DFT results

- Sb4S3SeTe2, two-dimensional crystal, +2% uniaxial strain along a shortest lattice vector: PET-OMat-S (machine-learned potential) energy relative to the unstrained cell 1.952 meV/atom, uniaxial stress, positive in tension 1.048 N/m
- ordered Ge0.25Si0.75 (P-4m2), +2% biaxial strain in the (100) plane, other dimensions held: GFN1-xTB (tight binding) energy relative to the unstrained cell 10.12 meV/atom, mean in-plane stress, positive in tension 3.369 GPa
- Li6SbBi (R-3m), +1% biaxial strain in the (0001) plane, other dimensions held: PET-OMAD-S+D3(BJ) (machine-learned potential) energy relative to the unstrained cell 1.060 meV/atom, mean in-plane stress, positive in tension 1.009 GPa
- Sc5In2N7 (I4/mmm), -0.75% uniaxial strain along [001]: DFT-PBE energy relative to the unstrained cell 0.583 meV/atom, uniaxial stress, positive in tension -1.968 GPa
- Zn6STe5 (Cm), +1% biaxial strain in the (010) plane: DFT-PBE energy relative to the unstrained cell 1.212 meV/atom, mean in-plane stress, positive in tension 0.885 GPa
- BaSrTi2O6 (Cm), +5.4% shear strain between [100] and [010]: rigid-ion Morse (force field) (remark: doubtful) energy relative to the unstrained cell 6.169 meV/atom, shear stress 2.963 GPa
- Ag2Se (P212121), +0.75% biaxial strain in the (001) plane: DFT (r2SCAN) energy relative to the unstrained cell 0.391 meV/atom, mean in-plane stress, positive in tension 0.419 GPa
- CdSnHg2Se4 (Pmmm), -4.5% biaxial strain in the (001) plane: MACE-MPA-0 (machine-learned potential) energy relative to the unstrained cell 24.96 meV/atom, mean in-plane stress, positive in tension -3.664 GPa